With DFT-HSE06, we obtain for Eu2W3O12 (C2/c) a calculated smallest direct gap of 3.31 eV.
Calculations on Sr3Ni2Zn2P4 (P-3m1, #164) with DFT-r2SCAN yield an electron occupation of the 3d subshell per nickel atom of 9.0, a centre of gravity of the occupied Ni 3d states with respect to the Fermi energy of -1.45 eV, an electron occupation of the 3d subshell per zinc atom of 10, a centre of gravity of the occupied Zn 3d states with respect to the Fermi energy of -7.20 eV, an electron occupation of the 3p subshell per phosphorus atom of 4.6 and a centre of gravity of the occupied P 3p states with respect to the Fermi energy of -2.82 eV.